Simulation summary

Compound	Case	Method	Remark	Result
low-density a-InGaZnO4 (ρ = 5.53 g/cm³)	Zn atom (bonded to 3 O and 1 H; to 3 O without the defect; 1.72 Å from the defect) at interstitial H (charge -1; as H on metal; nearest metals Zn at 1.7 Å, Zn at 1.7 Å, Ga at 3.3 Å, Zn at 3.5 Å and In at 3.7 Å)	DFT (r2SCAN)	such values missed their lab check; a learned potential made the glass; usually not the lowest form at this charge	zinc-67 quadrupolar coupling C_Q -15.1 MHz; EFG asymmetry parameter η 0.33
amorphous oxide of In and Zn in the atomic ratio 1:2	Zn atom (bonded to 4 O at 1.92 to 2.05 Å), pristine structure from quench run 1	r²SCAN with semicore states	such values missed their lab check; a learned potential made the glass	zinc-67 quadrupolar coupling C_Q 20.1 MHz
amorphous oxide with a metal composition of In:Ga:Zn = 1:1:2	Zn atom (bonded to 4 O at 1.93 to 2.05 Å) (the higher in coupling of 2 such), pristine structure from quench run 5	HSE06 on r²SCAN geometries	such values missed their lab check; a learned potential made the glass	zinc-67 quadrupolar coupling C_Q 26.6 MHz
amorphous oxide with a metal composition of In:Ga:Zn = 2:1:2	Zn atom (neighbours O at 1.92, 1.92, 2.02 and 2.09 Å; nearest metal Zn at 2.98 Å; 2.65 Å from the defect) at interstitial H (charge +1; as a hydroxyl; nearest metals In at 2.6 Å, Zn at 2.7 Å, In at 2.7 Å, In at 2.7 Å and In at 2.8 Å)	LAK on r²SCAN geometries	such values missed their lab check; a learned potential made the glass	zinc-67 quadrupolar coupling C_Q -26.9 MHz; EFG asymmetry parameter η 0.82
amorphous In-Ga-Zn oxide (In:Ga:Zn = 1:1:4)	Zn atom (bonded to 4 O; 3.50 Å from the defect) at an O vacancy (charge 0; the missing O was bonded to 1 In, 1 Ga and 1 Zn; nearest metals Ga at 1.4 Å, Zn at 1.5 Å, In at 2.8 Å, Ga at 3.3 Å and Zn at 3.5 Å)	HSE06 on r²SCAN geometries	such values missed their lab check; a learned potential made the glass; the sign means little, as η is near 1	zinc-67 quadrupolar coupling C_Q -17.5 MHz
amorphous Ga-Zn oxide (Ga:Zn = 1:5)	Zn atom (bonded to 4 O; 3.11 Å from the defect) at interstitial H (charge -1; as H on metal; nearest metals Ga at 1.6 Å, Zn at 2.0 Å, Zn at 2.8 Å, Zn at 2.9 Å and Zn at 3.1 Å)	HSE06 on r²SCAN geometries	such values missed their lab check; a learned potential made the glass; usually not the lowest form at this charge; includes a lasting rearrangement of the glass	zinc-67 quadrupolar coupling C_Q 30.9 MHz
amorphous oxide with a metal composition of In:Ga:Zn = 1:3:6	Zn atom (bonded to 4 O; 3.57 Å from the defect) at an O vacancy holding two H (charge 0; as two H on metals; the missing O was bonded to 1 Ga and 3 Zn; nearest metals Ga at 1.9 Å, Zn at 2.0 Å, Zn at 2.0 Å, Zn at 2.3 Å and Ga at 3.4 Å)	LAK on r²SCAN geometries	such values missed their lab check; a learned potential made the glass	zinc-67 quadrupolar coupling C_Q -17.0 MHz